Q: What does optB88-vdW give for Cd6SO5 [R3] (remark: doubtful: it includes the strain energy of another functional's geometry)?
A: The ΔE_mix vs. P63mc CdO and P63mc CdS is 22.38 meV/atom.